First-principles data

the aqueous cleavage of the Si-N bond of Si(NH2)2(OH)-NHSiH3 (a cluster model of silicon nitride) by HF2⁻ with NH4⁺, 3 further explicit waters, etchant at 1 mol/L, its parts already together, associative path | r²SCAN-D4/SMD//B3LYP-D4 (remark: this method missed its lab check; the change with temperature is unreliable; probably overstates the barrier, as another protonated group would leave first; ωB97M-V's Si-N barriers are far below those from measured etch rates) | log10 of the reaction rate per bond in 1/s from the Eyring equation at 80 °C with the preassociated etchant complex at 1 M 6.7
HF-induced Si–N bond scission at the Si(NH2)2-NH unit of the silicon nitride model ring Si(NH2)2NH(SiH2NH) in water, 3 further explicit waters, etchant at 1 mol/L, associative path | PBE0-D3(BJ)/SMD//B3LYP-D4 (remark: this method missed its lab check; the change with temperature is unreliable; probably overstates the barrier, as another protonated group would leave first; ωB97M-V's Si-N barriers are far below those from measured etch rates) | lg(k/s⁻¹) per bond from Eyring theory at 80 °C and c(etchant) = 1 mol/L 9.7
aqueous cleavage of the Zn-O bond of Zn(OH)(H2O)2-OIn(OH)2(H2O) (a cluster model of an oxide of In, Ga, Zn or Sn, such as IGZO or ITO) by F⁻, 3 further explicit waters, etchant at 1 mol/L, a path on which the metal first binds the new group | ωB97M-V/C-PCM//B3LYP-D4 (remark: this method missed its lab check; the change with temperature is unreliable; the metal has fewer neighbors than in many solids, so may react far more easily than its film; the metal may hold too few waters; ωB97M-V's barriers on metals are below measured ones; forms with a further bridge, which can be much lower, were left out) | lg(k/s⁻¹) per bond from Eyring theory at 80 °C and c(etchant) = 1 mol/L 5.8
hydrolytic cleavage of the silicon–oxygen bond of the SiO2 model compound Si(OH)3-OSi(OH)3 facilitated by aqueous NH3, 3 further explicit waters, etchant at 1 mol/L, associative path | LC-ωPBE-D3(BJ)/SMD//B3LYP-D4 (remark: this method missed its lab check; the change with temperature is unreliable) | lg(k/s⁻¹) per bond from Eyring theory at 80 °C and c(etchant) = 1 mol/L 2.8
SiON wet-etch step in which OH⁻ cleaves the Si-N bond of the model cluster Si(NHSiH3)(OSiH3)(OH)-NHSiH3 in water, 3 further explicit waters, etchant at 1 mol/L, associative path | LC-ωPBE-D3(BJ)/SMD//B3LYP-D4 (remark: this method missed its lab check; the change with temperature is unreliable; ωB97M-V's Si-N barriers are far below those from measured etch rates) | lg(k/s⁻¹) per bond from Eyring theory at 80 °C and c(etchant) = 1 mol/L 4.2
aqueous oxidation of the Ge-H bond of GeH(GeH3)2-H (a cluster model of germanium) by peracetic acid with HF, 3 further explicit waters, etchant at 1 mol/L, its parts already together, one-step oxidation | ωB97M-V/C-PCM//B3LYP-D4 (remark: this method missed its lab check; the change with temperature is unreliable; B3LYP-D4 and ωB97M-V disagree, so the saddle may be misplaced; probably too high, as this functional overestimates saddles with a long O-O bond; ωB97M-V's barriers for Ge and SiGe are far above those from measured etch rates) | log10 of the reaction rate per bond in 1/s from the Eyring equation at 80 °C with the preassociated etchant complex at 1 M -10.1
cleavage of the Si–Ge bond by HF in water for the Si(SiH3)2(OH)-GeH3 cluster model of SiGe, 3 further explicit waters, etchant at 1 mol/L, associative path | ωB97M-V/C-PCM//B3LYP-D4 (remark: this method missed its lab check; the change with temperature is unreliable; ωB97M-V's barriers for Ge and SiGe are far above those from measured etch rates) | lg(k/s⁻¹) per bond from Eyring theory at 80 °C and c(etchant) = 1 mol/L -1.1
combined attack by HF(aq) and H3O⁺(aq) on the SiON model cluster Si(OSiH3)2(OH)-NHSiH3 with rupture of the Si–N bond, 3 further explicit waters, etchant at 1 mol/L, its parts already together, associative path | PBE0-D3(BJ)/SMD//B3LYP-D4 (remark: this method missed its lab check; the change with temperature is unreliable; ωB97M-V's Si-N barriers are far below those from measured etch rates) | log10 of the reaction rate per bond in 1/s from the Eyring equation at 80 °C with the preassociated etchant complex at 1 M 6.1
aqueous Si(OH)3-SnH3 + F⁻ reaction (Si–Sn cleavage, SiGeSn cluster model), 3 further explicit waters, etchant at 1 mol/L, associative path | PBE0-D3(BJ)/SMD//B3LYP-D4 (remark: this method missed its lab check; the change with temperature is unreliable) | lg(k/s⁻¹) per bond from Eyring theory at 80 °C and c(etchant) = 1 mol/L 5.2
aqueous cleavage of the Si-N bond of Si(OH)2-NH in the ring Si(OH)2NH(SiH2NH) (a cluster model of silicon nitride) by water, 3 further explicit waters, in pure water, associative path | LC-ωPBE-D3(BJ)/SMD//B3LYP-D4 (remark: this method missed its lab check; the change with temperature is unreliable; ωB97M-V's Si-N barriers are far below those from measured etch rates) | common logarithm of the transition-state theory (TST) rate per bond per second in pure water at 80 °C 4.5 | common logarithm of the transition-state theory (TST) rate per bond per second in pure water at 160 °C 4.4
cleavage of the Si–N bond of the silicon nitride cluster model SiF3-N(SiH3)2 by H2SO4 in aqueous solution, 3 further explicit waters, etchant at 1 mol/L, its parts already together, associative path | LC-ωPBE-D3(BJ)/SMD//B3LYP-D4 (remark: this method missed its lab check; the change with temperature is unreliable; ωB97M-V's Si-N barriers are far below those from measured etch rates) | log10 of the reaction rate per bond in 1/s from the Eyring equation at 80 °C with the preassociated etchant complex at 1 M 3.7 | log10 of the reaction rate per bond in 1/s from the Eyring equation at 160 °C with the preassociated etchant complex at 1 M 3.8
the aqueous cleavage of the B-O bond of BF2-OSi(OH)3 (a cluster model of borosilicate glass) by HF with H3O⁺, 3 further explicit waters, etchant at 1 mol/L, its parts already together, associative path | r²SCAN-D4/SMD//B3LYP-D4 (remark: this method missed its lab check; the change with temperature is unreliable; rough, as its top isn't a saddle) | log10 of the reaction rate per bond in 1/s from the Eyring equation at 80 °C with the preassociated etchant complex at 1 M 3.4